DFT results

| crystal | space group | functional | result |
|---|---|---|---|
| ordered Sc0.25Ga0.75N | Cm, No. 8 | r2SCAN | average QTAIM atomic volume of Sc 9.5 Å3; average QTAIM atomic volume of Ga 9.7 Å3; average QTAIM atomic volume of N 14.6 Å3 |
| OsLi4O5 | I4/m, No. 87 | r2SCAN | average QTAIM atomic volume of Li 2.8 Å3; average QTAIM atomic volume of Os 9.9 Å3; average QTAIM atomic volume of O 12.9 Å3 |
| rhombohedral Sb2Te3 | - | r²SCAN+rVV10 | average QTAIM atomic volume of Sb 25.7 Å3; average QTAIM atomic volume of Te 37.6 Å3 |
| Rh6RuV | P4/mmm, No. 123 | r2SCAN | average QTAIM atomic volume of V 9.2 Å3; average QTAIM atomic volume of Ru 13.5 Å3; average QTAIM atomic volume of Rh 14.4 Å3 |
| InAuLa2 | P4/mmm, No. 123 | r2SCAN | average QTAIM atomic volume of La 24.5 Å3; average QTAIM atomic volume of Au 31.3 Å3; average QTAIM atomic volume of In 35.1 Å3 |
| InCu4Ti | F-43m, No. 216 | r2SCAN | average QTAIM atomic volume of Ti 11.4 Å3; average QTAIM atomic volume of Cu 13.3 Å3; average QTAIM atomic volume of In 18.4 Å3 |
| CsTlPbBi2 | I-4m2 | r²SCAN+rVV10 | average QTAIM atomic volume of Cs 40.2 Å3; average QTAIM atomic volume of Tl 34.6 Å3; average QTAIM atomic volume of Pb 35.9 Å3; average QTAIM atomic volume of Bi 42.4 Å3 |
| In2CuSe4 | C2/m, No. 12 | r²SCAN+rVV10 | average QTAIM atomic volume of Cu 13.2 Å3; average QTAIM atomic volume of In 18.8 Å3; average QTAIM atomic volume of Se 28.4 Å3 |
| CsN3H8 | C2221, No. 20 | r²SCAN+rVV10 | average QTAIM atomic volume of Cs 34.1 Å3; average QTAIM atomic volume of N 19.3 Å3; average QTAIM atomic volume of H 4.5 Å3 |
| La2PdPt3In2 | P3m1 | r2SCAN | average QTAIM atomic volume of La 21.0 Å3; average QTAIM atomic volume of Pd 21.2 Å3; average QTAIM atomic volume of Pt 24.7 Å3; average QTAIM atomic volume of In 19.6 Å3 |
| AlGaIn2S6 | C2/c, No. 15 | r2SCAN | average QTAIM atomic volume of In 16.3 Å3; average QTAIM atomic volume of Ga 12.6 Å3; average QTAIM atomic volume of Al 5.2 Å3; average QTAIM atomic volume of S 30.1 Å3 |
| Ga4Cr3 | C2/m, No. 12 | r2SCAN | average QTAIM atomic volume of Cr 12.9 Å3; average QTAIM atomic volume of Ga 17.5 Å3 |
| IrCoSe6 | P-1, No. 2 | r2SCAN | average QTAIM atomic volume of Co 10.6 Å3; average QTAIM atomic volume of Ir 17.8 Å3; average QTAIM atomic volume of Se 21.6 Å3 |
| AcNa2KI6 | R3, No. 146 | r²SCAN+rVV10 | average QTAIM atomic volume of K 22.9 Å3; average QTAIM atomic volume of Na 10.2 Å3; average QTAIM atomic volume of Ac 27.5 Å3; average QTAIM atomic volume of I 58.2 Å3 |
| boyleite (ZnSO4·4H2O) | - | r²SCAN+rVV10 | average QTAIM atomic volume of Zn 8.7 Å3; average QTAIM atomic volume of H 1.8 Å3; average QTAIM atomic volume of S 3.5 Å3; average QTAIM atomic volume of O 15.7 Å3 |
| Zn4Pd2Ba3 | C2/m, No. 12 | r2SCAN | average QTAIM atomic volume of Ba 29.3 Å3; average QTAIM atomic volume of Pd 28.2 Å3; average QTAIM atomic volume of Zn 23.6 Å3 |
| VAgOF4 | P21/c, No. 14 | r2SCAN | average QTAIM atomic volume of Ag 17.8 Å3; average QTAIM atomic volume of V 6.4 Å3; average QTAIM atomic volume of O 14.5 Å3; average QTAIM atomic volume of F 13.1 Å3 |
| ThAsO4Br | C2/m, No. 12 | r2SCAN | average QTAIM atomic volume of Th 18.1 Å3; average QTAIM atomic volume of As 7.7 Å3; average QTAIM atomic volume of O 15.8 Å3; average QTAIM atomic volume of Br 34.3 Å3 |
| Cu2Mg4Sr | P42/mnm, No. 136 | r2SCAN | average QTAIM atomic volume of Sr 21.2 Å3; average QTAIM atomic volume of Mg 11.1 Å3; average QTAIM atomic volume of Cu 44.2 Å3 |
| Y2LaSe3 | P-3m1, No. 164 | r²SCAN+rVV10 | average QTAIM atomic volume of La 23.7 Å3; average QTAIM atomic volume of Y 16.0 Å3; average QTAIM atomic volume of Se 31.5 Å3 |
| Fe2Mg2Sc5 | Cmce, No. 64 | r2SCAN | average QTAIM atomic volume of Sc 15.4 Å3; average QTAIM atomic volume of Mg 31.6 Å3; average QTAIM atomic volume of Fe 27.6 Å3 |
| AuAg3Pt3 | P63/m, No. 176 | r2SCAN | average QTAIM atomic volume of Pt 17.2 Å3; average QTAIM atomic volume of Ag 14.9 Å3; average QTAIM atomic volume of Au 18.1 Å3 |
| InZnCoLa2 | P4/mmm, No. 123 | r2SCAN | average QTAIM atomic volume of La 24.8 Å3; average QTAIM atomic volume of Co 17.5 Å3; average QTAIM atomic volume of Zn 22.4 Å3; average QTAIM atomic volume of In 38.5 Å3 |
| Pd12Mn3Zr | P4/mmm, No. 123 | r2SCAN | average QTAIM atomic volume of Zr 12.2 Å3; average QTAIM atomic volume of Mn 11.0 Å3; average QTAIM atomic volume of Pd 16.4 Å3 |